{"compound": "(Zn, Hf)-codoped w-AlN with Zn on 16.7% and Hf on 16.7% of cation sites", "system": "(0001) film at -3% biaxial strain, one quasi-random Al32Zn8Hf8N48 cell, single domain", "method": "LDA", "remark": "not checked against measurements", "piezoelectric tensor component e33 [C/m²]": 1.58, "piezoelectric tensor component e31 [C/m²]": -0.78, "piezoelectric tensor component e15 [C/m²]": -0.59, "e31,f [C/m²]": -1.43}
{"compound": "w-AlN:Er with Er at 25% of cation sites", "system": "stress-free, one quasi-random Al36Er12N48 cell, single domain", "method": "PBEsol", "remark": "not checked against measurements", "piezoelectric tensor component e33 [C/m²]": 2.04, "piezoelectric tensor component e31 [C/m²]": -0.75, "piezoelectric tensor component e15 [C/m²]": -0.37, "e31,f [C/m²]": -1.76}
{"compound": "w-Al0.75Sc0.25N:Lu with Lu at 8.33% of cation sites", "system": "stress-free, one quasi-random Al32Sc12Lu4N48 cell, single domain", "method": "LDA", "remark": "not checked against measurements", "piezoelectric tensor component e33 [C/m²]": 2.68, "piezoelectric tensor component e31 [C/m²]": -0.80, "piezoelectric tensor component e15 [C/m²]": -0.28, "e31,f [C/m²]": -2.60}
{"compound": "polar orthorhombic HfO2 (space group 29) with a cation-site Ti fraction of 12.5%", "system": "stress-free, one quasi-random Hf28Ti4O64 cell, single domain, axis 1 the long one and 3 along the polarization as counted from fluorite", "method": "r2SCAN+rVV10", "remark": "not checked against measurements; functionals disagree widely", "piezoelectric tensor component e33 [C/m²]": -1.84}
{"compound": "wurtzite Al0.75Sc0.25N:Ti with 12.5% cation-site substitution and 4.17% of cation sites vacant for charge compensation", "system": "stress-free, one quasi-random Al28Sc12Ti6N48 cell, single domain", "method": "HSE06", "remark": "not checked against measurements; functionals disagree widely", "piezoelectric tensor component e33 [C/m²]": 3.87}
{"compound": "polar orthorhombic ZrO2 (space group 29) with a cation-site Ti fraction of 9.38%", "system": "stress-free, one quasi-random Zr29Ti3O64 cell, single domain, axis 1 the long one and 3 along the polarization as counted from fluorite", "method": "r2SCAN", "remark": "not checked against measurements", "piezoelectric tensor component e33 [C/m²]": -1.96, "piezoelectric tensor component e31 [C/m²]": -3.18, "piezoelectric tensor component e32 [C/m²]": -2.42, "piezoelectric tensor component e15 [C/m²]": -0.54, "piezoelectric tensor component e24 [C/m²]": 0.74}
{"compound": "w-AlN:B with B at 8.33% of cation sites, located in every other (0001) cation plane", "system": "stress-free, Al44B4N48 cell, single domain", "method": "HSE06", "remark": "not checked against measurements", "piezoelectric tensor component e33 [C/m²]": 1.50, "piezoelectric tensor component e31 [C/m²]": -0.56, "piezoelectric tensor component e15 [C/m²]": -0.23, "e31,f [C/m²]": -1.00}
{"compound": "polar orthorhombic (Pca21) Hf0.5Zr0.5O2 with Y on 6.25% of the cation sites and compensating vacancies on 1.56% of the O sites", "system": "stress-free, one quasi-random Hf15Zr15Y2O63 cell, single domain, axis 1 the long one and 3 along the polarization as counted from fluorite", "method": "LDA", "remark": "not checked against measurements", "piezoelectric tensor component e33 [C/m²]": -1.52, "piezoelectric tensor component e31 [C/m²]": -0.89, "piezoelectric tensor component e32 [C/m²]": -1.46, "piezoelectric tensor component e15 [C/m²]": -0.10, "piezoelectric tensor component e24 [C/m²]": 0.72}
{"compound": "polar orthorhombic ZrO2 (space group 29) with a cation-site Ti fraction of 6.25%", "system": "(111) film at 0% biaxial strain, one quasi-random Zr30Ti2O64 cell, single domain, axis 1 the long one and 3 along the polarization as counted from fluorite", "method": "r2SCAN", "remark": "not checked against measurements", "piezoelectric tensor component e33 [C/m²]": -2.02, "piezoelectric tensor component e31 [C/m²]": -3.17, "piezoelectric tensor component e32 [C/m²]": -2.55, "piezoelectric tensor component e15 [C/m²]": -0.53, "piezoelectric tensor component e24 [C/m²]": 0.65}
{"compound": "polar orthorhombic (Pca21) HfO2 with La on 12.5% of the cation sites and compensating vacancies on 3.12% of the O sites", "system": "(001) film at 0% biaxial strain, one quasi-random Hf28La4O62 cell, single domain, axis 1 the long one and 3 along the polarization as counted from fluorite", "method": "r2SCAN+rVV10", "remark": "not checked against measurements", "piezoelectric tensor component e33 [C/m²]": -0.64, "piezoelectric tensor component e31 [C/m²]": -1.01, "piezoelectric tensor component e32 [C/m²]": -1.34, "piezoelectric tensor component e15 [C/m²]": -0.03, "piezoelectric tensor component e24 [C/m²]": 0.47}
{"compound": "polar orthorhombic (Pca21) HfO2", "system": "(001) film at -2% biaxial strain, single domain, axis 1 the long one and 3 along the polarization as counted from fluorite", "method": "r2SCAN", "remark": "not checked against measurements", "piezoelectric tensor component e33 [C/m²]": -0.65, "piezoelectric tensor component e31 [C/m²]": -1.03, "piezoelectric tensor component e32 [C/m²]": -1.45, "piezoelectric tensor component e15 [C/m²]": -0.07, "piezoelectric tensor component e24 [C/m²]": 0.78}
{"compound": "w-Ga0.75Sc0.25N:Al with Al at 8.33% of cation sites", "system": "stress-free, one quasi-random Ga32Sc12Al4N48 cell, single domain", "method": "r2SCAN", "remark": "not checked against measurements", "piezoelectric tensor component e33 [C/m²]": 1.51, "piezoelectric tensor component e31 [C/m²]": -0.51, "piezoelectric tensor component e15 [C/m²]": -0.25, "e31,f [C/m²]": -1.18}
{"compound": "wurtzite AlN with Zn on 8.33% of the cation sites and Hf on 8.33% of the cation sites", "system": "(0001) film at -1% biaxial strain, one quasi-random Al40Zn4Hf4N48 cell, single domain", "method": "PBEsol", "remark": "not checked against measurements", "piezoelectric tensor component e33 [C/m²]": 1.66, "piezoelectric tensor component e31 [C/m²]": -0.75, "piezoelectric tensor component e15 [C/m²]": -0.40, "e31,f [C/m²]": -1.36}
{"compound": "12.5 cat% Y-doped polar orthorhombic HfO2 (Pca21) with charge-compensating vacancies on 3.12% of the oxygen sites and dopants sequentially filling neighboring cation layers perpendicular to the c axis", "system": "stress-free, Hf28Y4O62 cell, single domain, axis 1 the long one and 3 along the polarization as counted from fluorite", "method": "LDA", "remark": "not checked against measurements; a more distorted form of the stress-free polar phase is lower", "piezoelectric tensor component e33 [C/m²]": -1.20, "piezoelectric tensor component e31 [C/m²]": -0.77, "piezoelectric tensor component e32 [C/m²]": -0.99, "piezoelectric tensor component e15 [C/m²]": 0.02, "piezoelectric tensor component e24 [C/m²]": 0.65}
{"compound": "(Zn, Si)-codoped w-GaN with Zn on 8.33% and Si on 8.33% of cation sites", "system": "(0001) film at 0% biaxial strain, one quasi-random Ga40Zn4Si4N48 cell, single domain", "method": "PBEsol", "remark": "not checked against measurements", "piezoelectric tensor component e33 [C/m²]": 0.71, "piezoelectric tensor component e31 [C/m²]": -0.44, "piezoelectric tensor component e15 [C/m²]": -0.28, "e31,f [C/m²]": -0.62}
{"compound": "polar orthorhombic (Pca21) HfO2 with Nd on 6.25% of the cation sites and compensating vacancies on 1.56% of the O sites", "system": "(001) film at +2% biaxial strain, one quasi-random Hf30Nd2O63 cell, single domain, axis 1 the long one and 3 along the polarization as counted from fluorite", "method": "LDA", "remark": "not checked against measurements", "piezoelectric tensor component e33 [C/m²]": -2.05, "piezoelectric tensor component e31 [C/m²]": -2.21, "piezoelectric tensor component e32 [C/m²]": -1.65, "piezoelectric tensor component e15 [C/m²]": -0.45, "piezoelectric tensor component e24 [C/m²]": 0.50}